crystal	space group	functional	result
Na<sub>3</sub>Ca<sub>2</sub>PuO<sub>6</sub>	C2/m	r²SCAN	magnitude of m<sub>s</sub>(Pu) with SOC 2.56 Bohr magnetons
Ti<sub>4</sub>VAu<sub>3</sub>	P4/mmm	r²SCAN	free-carrier plasma energy without interband screening 3.88 eV; minimum unscreened plasma energy over polarizations 2.35 eV; lowest plasmon frequency 11.89 eV; −ε<sub>1</sub>/ε<sub>2</sub> at 633 nm 0.13; total solar absorptance of an opaque surface 40 %; daylight transmission at 10 nm thickness 27 %
NiGe(BO<sub>3</sub>)<sub>2</sub>	R-3	r²SCAN+U shifted to the HSE06 gap	direct absorption onset at α = 1 μm⁻¹ 5.90 eV; calculated absorption onset relative to the band gap 0.18 eV; direct absorption onset at α = 10 μm⁻¹ 6.37 eV; coefficient of direct absorption for 589 nm light 0.00 per μm; ideal solar cell efficiency η (thickness L = 0.5 μm, direct absorption) 0.0 %
MnScO3	P63cm	r²SCAN	average on-site plus induced spin moment μ<sub>s</sub> per Mn 3.82 Bohr magnetons
Hg(IO<sub>3</sub>)<sub>2</sub>	P2<sub>1</sub>	r²SCAN+rVV10	formation energy from the elements -0.4 eV/atom
CmPoCl	Pnma	r²SCAN+rVV10	main component V<sub>zz</sub> of the EFG tensor at Po -14.2 ×10²¹ V/m²; (V<sub>xx</sub> − V<sub>yy</sub>)/V<sub>zz</sub> at the Po site 0.23; main component V<sub>zz</sub> of the EFG tensor at Cl 3.29 ×10²¹ V/m²; (V<sub>xx</sub> − V<sub>yy</sub>)/V<sub>zz</sub> at the Cl site 0.47; Cl quadrupolar coupling constant C<sub>Q</sub> (absolute value) 6.50 MHz; position of the highest-frequency peak in the chlorine NQR spectrum 3.37 MHz
AgAu2F8	C2	r²SCAN	net magnetic moment μ 0.1 μ_B/atom
Tl<sub>3</sub>CeY<sub>2</sub>S<sub>6</sub>	C2/m	r²SCAN+rVV10	formation energy from the elements -1.7 eV/atom